Calculated properties

[PBEsol] TiCaBaSe4 (No. 11): electron effective mass = 1.01 m0